Simulation summary

CH$_3$CHO(ads) → CH$_3$CO(ads) + H(ads) on the Ru(10-15) surface / RPBE//rev-vdW-DF2 / transition-state energy relative to the adsorbed reactant: 0.08 eV / E$_{TS}$ relative to the gas-phase reactant: -0.80 eV
polar orthorhombic (Pca21) HfO2, (001) film at +3% biaxial strain, uniform polarization reversal with oxygen crossing the cation planes, through Pbcm / r2SCAN (remark: the same calculation in r2SCAN+rVV10 missed its lab check; real films switch at far lower fields) / theoretical intrinsic coercivity from the steepest slope of the polarization-reversal path, forward: 17.8 MV/cm / ideal coercive field from the steepest point of the switching energy profile, backward: 17.8 MV/cm